compound, space group, system, functional, energy relative to the unstrained cell [meV/atom], "mean in-plane stress, positive in tension [GPa]"
CdBeSSe, Pmn21, +1.6% biaxial strain in the (001) plane, PBEsol, 4.312, 2.083